Task: estimate the PET-OMAD-S+D3(BJ) (machine-learned potential) result for TlGaSSe (space group P3m1) ((0001) biaxial strain, ε = +0.75%).
Answer: energy relative to the unstrained cell 0.689 meV/atom and mean in-plane stress, positive in tension 0.628 GPa